formula; space group; functional; remark; highest optical phonon frequency at Γ [cm⁻¹]
AuAgCuZn; F-43m; PBEsol; without LO-TO splitting; 177